First-principles data

orthorhombic V<sub>2</sub>WC [Cmcm], in the NbV<sub>2</sub>C lattice; DFT (PBEsol); R(589 nm) 54.07 %; refractive index at 589 nm 3.533; 589 nm extinction coefficient 3.197; refractive index at 193 nm 1.753; 193 nm extinction coefficient 2.409